DFT results

Task: estimate the r2SCAN result for zinc metavanadate [C2/c, monoclinic].
Answer: nearest-neighbour bond length d(V–O) 1.70 Å and nearest-neighbour bond length d(Zn–O) 2.09 Å